First-principles data

crystal	symmetry	system	theory	result
WCrCN	#156	-	GGA-PBEsol	resistivity–mean free path product in the basal plane 9.538 10⁻¹⁶ Ω m²; product of resistivity and electron mean free path along the c direction 7.818 10⁻¹⁶ Ω m²
MoCo2Ba3O9	#194	-	PBE+U	cell volume per atom 12.9 Å³/atom
Ta2Si	#140	-1% biaxial strain in the (100) plane	DFT-LDA	cell volume per atom 15.3 Å³/atom
Ru2RhPt	P3m1	-	GGA-PBEsol	cell volume per atom 13.9 Å³/atom
MgBaNa2PNO8	#143	+3.6% uniaxial strain along [11-20]	GLLB-SC	calculated Eg 7.58 eV
2H-Ge	-	-1.2% biaxial strain in the (0001) plane	Tersoff (force field)	strain energy 3.826 meV atom⁻¹; mean in-plane stress (negative in compression) -2.304 GPa
ZrLa4Si2O12	#148	-	HSE06@PBE	calculated Eg 6.24 eV
Au2In6Bi	P-3m1	-	GGA-PBE	electronic density of states near the Fermi level (within about 0.4 eV) 0.385 states/eV per atom